First-principles data

| Formula | Space group | System | Method | Mean outward shift of the defect site's first shell of neighbours [Å] | Largest shift of a host atom [Å] |
|---|---|---|---|---|---|
| Cs2UO2Cl4 | C2/m | neutral U vacancy, 36-atom cell | GGA-PBEsol | -1.523 | 1.619 |
| Ni2Se3 | R-3c | neutral Se vacancy, 30-atom cell | r²SCAN | 0.084 | 0.147 |
| BaZrWN4 | P21/m | Va_Zr^× defect, 28-site supercell | HSE | 0.322 | 1.142 |
| Sc4Pt2PdAg | R-3m | Pt_Pd^× defect, 32-site supercell | r²SCAN | -0.013 | 0.037 |
| NbIrCo4 | F-43m | Va_Co^× defect, 24-site supercell | r²SCAN | -0.094 | 0.103 |
| CaRuBi2O8 | P2/m | Va_Bi^× defect, 24-site supercell | GGA-PBEsol | 0.277 | 0.712 |
| Ta2Nb | I4/mmm | neutral Nb vacancy, 27-atom cell | r²SCAN | -0.103 | 0.103 |
| RuCo2AlC | P4/mmm | neutral C vacancy, 30-atom cell | GGA-PBEsol | -0.062 | 0.138 |
| Ca2RhPt3 | R-3m | Va_Rh^× defect, 24-site supercell | r²SCAN | 0.023 | 0.055 |
| La2Pd3CuAl4 | P-4m2 | Cu_Pd^× defect (5-fold site), 30-site supercell | r²SCAN | -0.076 | 0.106 |
| Sr2Ag4In3Al | P-4m2 | Va_In^× defect (4-fold site), 30-site supercell | r²SCAN | -0.340 | 0.389 |
| ordered RuGe0.125Si0.875 | P4/mmm | Va_Si^× defect (site 1 of 5), 32-site supercell | r²SCAN | 0.027 | 0.125 |
| zinc titanium nitride (ZnTiN2) | I-42d | Va_Ti^× defect, 40-site supercell | r²SCAN | 0.304 | 0.310 |
| In3Ga2Al2As7 | P1 | Va_Ga^× defect (site 1 of 2), 28-site supercell | r²SCAN | -0.142 | 0.178 |
| Ti6C5O | C2/m | Va_C^× defect (site 3 of 3), 36-site supercell | r²SCAN | 0.100 | 0.112 |
| CaMgSc4O8 | R3m | Va_Sc^× defect (6-fold site), 28-site supercell | r²SCAN | 0.247 | 0.408 |